First-principles data

According to r²SCAN+rVV10, Mo3 Se12 W1 (Cm) has a heat of formation of -0.15 eV per atom. At the PET-OMat-S (machine-learned potential) level, Ir3Ru2 (I4/mmm) shows a heat of formation of -0.03 eV per atom. At the r²SCAN level, Bi2 Mg4 P2 Pb1 (P4/mmm) shows a heat of formation of -0.26 eV per atom. According to GGA-PBEsol, Ge2 Ni2 Se1 Te1 (P2_1) has a heat of formation of -0.25 eV per atom. According to PET-OMat-S (machine-learned potential), B8 Fe1 Mn1 (P2/m) has a heat of formation of -0.22 eV per atom. At the MACE-MPA-0 (machine-learned potential) level, ZrNi6Ge6 (P6/mmm) shows a heat of formation of -0.37 eV per atom. According to r²SCAN, Ag1 Au1 In1 Ni1 (P3m1) has a heat of formation of 0.12 eV per atom. According to RPA@PBEsol, MoMnFeZn (F-43m) (remark: doubtful: it includes the strain energy of another functional's geometry) has a heat of formation of 0.11 eV per atom. At the r²SCAN level, As2 Ni1 Sr1 Ti1 (F222) shows a heat of formation of -0.95 eV per atom. According to DFT-LDA, Cd2 Mg1 S6 Zn3 (Pm) (remark: doubtful: it includes the strain energy of another functional's geometry) has a heat of formation of -0.90 eV per atom. According to DFT-LDA, Be1 Se2 Te1 Zn2 (P3m1) (remark: doubtful: it includes the strain energy of another functional's geometry) has a heat of formation of -0.58 eV per atom. According to HSE, NbMo3Se2Te6 (P3m1) (remark: doubtful: it includes the strain energy of another functional's geometry) has a heat of formation of -0.48 eV per atom. At the DFT-LDA level, 1T-TaTe2 (P-3m1) shows a heat of formation of -0.32 eV per atom. According to GGA-PBEsol, Mo2 Nb1 O8 V1 (P2/m) has a heat of formation of -2.27 eV per atom. At the GGA-PBEsol level, Ge3 Hf2 Si1 V6 (C2) shows a heat of formation of -0.34 eV per atom. According to HSE, Cr1 Sb1 Zr1 (Pnma) has a heat of formation of -0.54 eV per atom. According to r²SCAN, Co1 Ga8 Lu2 (P4/mmm) has a heat of formation of -0.47 eV per atom. According to MACE-MPA-0 (machine-learned potential), Hg1 Pb1 S1 Se1 (Cm) has a heat of formation of -0.30 eV per atom. According to GGA-PBEsol, Cr1 Sn1 (P2_13) (remark: not the ground state) has a heat of formation of 0.34 eV per atom. At the vdW-DF-cx level, Al1 Mn4 W1 (F-43m) shows a heat of formation of -0.14 eV per atom. According to r²SCAN, Mo1 Pt1 Ti2 (P4/mmm) has a heat of formation of -0.66 eV per atom. At the PET-OMat-S (machine-learned potential) level, Cu3 Ga2 Pt3 (Pmmm) shows a heat of formation of -0.39 eV per atom. According to HSE, Al5 As5 In1 Sb1 (Pmm2) has a heat of formation of -0.52 eV per atom. According to r²SCAN, Ba3 O9 Sr1 Ta2 (P-3m1) has a heat of formation of -3.31 eV per atom.